Calculated properties

Within r2SCAN, ZnBi2ZrO6 (space group R3) is found to have a static εr of 34.6. Within PBEsol, Ga3Al2BN6 (space group P3m1) is found to have a static εr of 12.5. ilmenite-type ZnGeO3 (space group R-3) was studied in PBEsol, where its static εr equals 15.2. SrMg5P4 (space group P-3m1) was studied in PBEsol, where its static εr equals 17.8.